Computed values

monoclinic C$_{19}$H$_{13}$IN$_{2}$O$_{2}$ (P2$_{1}$, monoclinic)
functional: r2SCAN+rVV10 shifted to the HSE06 gap
n (E ∥ b, λ = 589 nm): 1.74
refractive index n for 589 nm light polarised at 29° to the c axis: 2.02
real part of the refractive index at 589 nm with the electric field 40° off the a axis: 2.13

C9H14N4NiS4 (P-1)
functional: r2SCAN+rVV10 shifted to the HSE06 gap
real part of the refractive index at 589 nm with the electric field 25° off the a axis: 1.66
refractive index n for 589 nm light polarised at 39° to the c axis: 2.12
refractive index at 589 nm nearly normal to the ac plane: 2.21